VPt3Se4Te4 in P3m1, spins ferromagnetic by DFT (LDA) → density of electronic states g(E) within roughly 0.4 eV on either side of the Fermi level 0.484 states/eV per atom, spin polarization around the Fermi energy 31.66 %, max. atomic spin moment m_s 1.316 Bohr magnetons
hexagonal MgCdCu3Ga in P63mc by WC → density of electronic states g(E) within roughly 0.4 eV on either side of the Fermi level 0.194 states/eV per atom